Computed values

formula	space group	theory	result
rhombohedral Mn$_{2}$TaMoO$_{6}$	R3, No. 146	r2SCAN+U	site magnetic moment (max.) 4.18 μ_B; volume magnetization μ$_{0M}$ 0.69 T; ferromagnetic stabilization energy relative to the lowest competing magnetic order -78 meV per magnetic atom
monoclinic CaB$_{2}$O$_{4}$ (calcium metaborate)	P2$_{1}$/c, No. 14	r²SCAN	clamped-ion permittivity ε$_{∞}$ computed with the r2SCAN functional 3.02